DFT results

crystal	symmetry	system	method	result
tetragonal SiGe	No. 119	-	DFT-PBEsol	heat of formation 0.22 eV/atom
EuTiO3	Pm-3m	+0.5% biaxial strain in the (001) plane	DFT-PBEsol	computed band-gap energy 0.00 eV
tetragonal BaPbHfZrO6	No. 82	-	DFT-PBEsol	computed lowest direct bandgap 3.405 eV
C2Si	Imm2	-	DFT-PBEsol	computed band-gap energy 0.99 eV